r²SCAN gives SrCuAsF [P4/nmm, #129] a computed Eg of 0.00 eV.
rVV10 predicts that GeBi2SeTe3 [R3m, #160] (remark: without LO-TO splitting) has an ω_max(Γ) of 166 cm⁻¹.